* tetragonal (P42/nmc) ZrO2 with C on 3.12% of the anion sites and compensating vacancies on 3.12% of the O sites, stress-free, Zr32C2O60 cell: DFT (LDA) (remark: the same calculation in r2SCAN+rVV10 missed its lab check) mean static dielectric constant at fixed strain 37.1, smallest principal static relative permittivity, strain-clamped 23.0, second-largest principal static permittivity at constant strain 42.2, highest principal static k value at fixed strain 46.1
* tetragonal (P42/nmc) HfO2 with Ca on 6.25% of the cation sites and W on 6.25% of the cation sites, stress-free, one quasi-random Hf28Ca2W2O64 cell: r2SCAN+rVV10 (remark: this method missed its lab check; the tetragonal cell is distorted, and is tetragonal only on average; linear only in small fields; functionals disagree widely) mean static dielectric constant at fixed strain 46.0, smallest principal static relative permittivity, strain-clamped 20.9, second-largest principal static permittivity at constant strain 46.7, highest principal static k value at fixed strain 70.6
* potassium-doped Hf0.5Zr0.5O2 in the polar Pca2_1 phase, K on 6.25% of cation sites with compensating V_O on 4.69% of O sites, fully relaxed, single Hf15Zr15K2O61 SQS: DFT-HSE06 (remark: a more distorted form of the stress-free polar phase is lower) mean static dielectric constant at fixed strain 22.3, static dielectric constant along the long a axis at fixed strain 20.1, static dielectric constant along b at fixed strain 22.9, static dielectric tensor component ε33 at fixed strain, with 3 along the polar axis c 23.9
* Y/P co-doped tetragonal Hf0.5Zr0.5O2 (P42/nmc) with 3.12% Y and 3.12% P on the cation sites, fully relaxed, single Hf15Zr15YPO64 SQS: DFT-r2SCAN (remark: the same calculation in r2SCAN+rVV10 missed its lab check; the tetragonal cell is distorted, and is tetragonal only on average; linear only in small fields; functionals disagree widely) mean static dielectric constant at fixed strain 41.5, smallest principal static relative permittivity, strain-clamped 21.9, second-largest principal static permittivity at constant strain 48.3, highest principal static k value at fixed strain 54.3